Simulation summary

Ba5Sr2 [R-3m]; r²SCAN+D4; mean density of states in a window of roughly ±0.2 eV centred on EF 1.279 states/eV per atom
CrMn2Co [P4/mmm], (110) surface, 6.0 Å film; GGA-PBEsol (remark: doubtful); surface formation energy 2.87 J/m^2
tantalum niobium vanadium nitride (Ta₂NbV₃N₆) [P6̄, no. 174]; r²SCAN+D3(BJ)-ATM; mean density of states in a window of roughly ±0.4 eV centred on EF 0.241 states/eV per atom
Ti3B3N [Cmcm], (001) surface, 6.0 Å film; HSE06; work function φ 3.85 eV
yttrium manganese iron silicide (YMnFeSi₂) [I4̄m2, no. 119], (100)-oriented surface, 5.8 Å film; HSE06; mean density of states in a window of roughly ±0.2 eV centred on EF 0.257 states/eV per atom; electron spin polarization in an energy window around EF 37.97 %; largest single-site spin moment (m_max) 3.639 Bohr magnetons
ScPt2Zn [P4/mmm], (110) surface, 7.0 Å film; r²SCAN; mean nearest-neighbour (NN) spacing 2.681 Å; slab thickness between the outermost nuclei 4.806 Å; smallest interatomic separation 2.600 Å
Al1 La12 Lu2 O4 Y1 [Pmm2, no. 25]; GGA-PBEsol; mean density of states in a window of roughly ±0.4 eV centred on EF 0.943 states/eV per atom; energy relative to the composition-weighted average of YLuLa₆O₂ and LuAlLa₆O₂ in their Pmma forms 9.112 meV atom⁻¹
niobium iron phosphide (Nb₄FeP) [P4/mcc, no. 124], Nb_Fe⁰, 24-atom cell; r²SCAN; average outward displacement of the defect's nearest neighbors 0.106 Å; largest displacement magnitude among host-lattice atoms 0.128 Å
Mg₃La₂YAg₃ intermetallic [Amm2, no. 38]; WC; mean density of states in a window of roughly ±0.4 eV centred on EF 0.946 states/eV per atom
Ta4SeS7 [Pm]; r²SCAN+D3(BJ) (remark: doubtful: the cells may differ in a second way, such as a distortion that only some of them made, so their differences needn't come from the stated change); mean density of states in a window of roughly ±0.4 eV centred on EF 0.484 states/eV per atom; energy relative to the composition-weighted average of TaSe₂ and TaS₂ in their R3m forms -0.243 meV atom⁻¹
sodium aluminum arsenide (Na₃AlAs₂) [Ibam, no. 72], V_As⁰, 48-atom cell, from the pure elements; r²SCAN+D3(BJ)-ATM; formation energy E_f 3.24 eV
3R-copper(I) gallium oxide, Mn_Cu, 25% Mn; PBEsol+SOC; total spin magnetic moment of the cell 4.031 Bohr magnetons; largest single-site spin moment (m_max) 3.765 Bohr magnetons; maximum magnitude of the site-projected orbital moment 0.018 Bohr magnetons
O6 Sb1 Te1 Tl1 [P312, no. 149], V_O⁰, 27-atom cell; DD-r²SCANH+SOC; computed maximum gap around the Fermi energy 4.265 eV; computed HOMO-LUMO gap 4.265 eV
ZrIrP [P31m], Fe substituting for Ir, 1 in 9; r²SCAN; mean density of states in a window of roughly ±0.4 eV centred on EF 0.460 states/eV per atom; electron spin polarization in an energy window around EF -0.40 %; total spin magnetic moment of the cell 2.946 Bohr magnetons; largest single-site spin moment (m_max) 2.234 Bohr magnetons
NiCu₂ intermetallic [P3̄m1, no. 164], Bᵢ⁰, 27-atom cell, Cu-rich; PET-OMat-S (machine-learned potential); formation energy E_f 0.58 eV
Al5 Ga3 N7 P1 [P3m1, no. 156], Er_Al (site 2 of 5), 1 in 15; GGA-PBEsol (remark: doubtful); total spin magnetic moment of the cell 2.441 Bohr magnetons; largest single-site spin moment (m_max) 2.580 Bohr magnetons
CdZn5SeTe5 [P3m1], neutral F interstitial, 36-atom cell; r²SCAN; largest displacement magnitude among host-lattice atoms 0.301 Å
As5 Ge1 Sc8 [I4̄, no. 82], P_As (site 1 of 2), 1 in 10; r²SCAN; cell length a 8.147 Å; cell parameter along the c axis 8.169 Å; mean dopant–neighbour distance over the 8 closest atoms 2.785 Å; per-atom volume change ΔV/V0 -0.672 %
CrNi₄ intermetallic [I4/m, no. 87]; MACE-MPA-0 (machine-learned potential); volume per atom 11.1 Å^3/atom
cesium sodium selenide (CsNaSe) [P4/nmm, no. 129], Hg_Na, 1 in 8; GGA-PBEsol; substitution energy E_sub 1.76 eV
niobium vanadium sulfide (Nb₃VS₁₂) [P1, no. 1]; rev-vdW-DF2 (remark: doubtful: the gap is so narrow that the bands may be crossed or inverted); computed band-gap energy 0.13 eV
clinoenstatite-type magnesium metagermanate, S_O (site 2 of 3), 1 in 24; SCAN (remark: doubtful: it includes the strain energy of another functional's geometry); substitution energy E_sub 3.91 eV
Ni3GeTe2 [P63/mmc], sheet, 1 layer; rVV10; cleavage energy 0.57 J/m^2
magnesium beryllium tin arsenide (MgBeSn₂As₄) [I4̄, no. 82], (100)-oriented surface, 11.6 Å film; r²SCAN+D3(BJ); computed minimum vertical band gap 0.961 eV
ZrNi₄In intermetallic [F4̄3m, no. 216]; SOGGA; mean density of states in a window of roughly ±0.4 eV centred on EF 0.829 states/eV per atom
IrPTe [Pca21], (010) surface, 6.1 Å film; r²SCAN; ionization energy 5.26 eV
chromium gallium nitride (Cr₃GaN) [R3̄m, no. 166], Hg_Ga, 1 in 7; mBEEF (remark: doubtful: it includes the strain energy of another functional's geometry); substitution energy E_sub 1.41 eV
scandium silver telluride (ScAgTe₂) [P3̄m1, no. 164], (112̄0)-oriented surface, 10.4 Å film; HISS+SOC; conduction band minimum below the vacuum level 4.09 eV
Pd₂AgSn₄ intermetallic [R3̄m, no. 166]; r²SCAN+D3(BJ); formation enthalpy -0.28 eV atom⁻¹
Se1 Te1 Zr1 [P2₁/m, no. 11], Br_Te, 12.5% Br; r²SCAN+D3(BJ); computed HOMO-LUMO gap 0.000 eV
C1 Hf1 N4 Zr4 [Imm2, no. 44], (010)-oriented surface, 6.8 Å film; r²SCAN+SOC (remark: doubtful); mean density of states in a window of roughly ±0.2 eV centred on EF 0.222 states/eV per atom
NiAu₅In₄ intermetallic [C2/m, no. 12]; GGA-PBEsol; mean density of states in a window of roughly ±0.2 eV centred on EF 0.422 states/eV per atom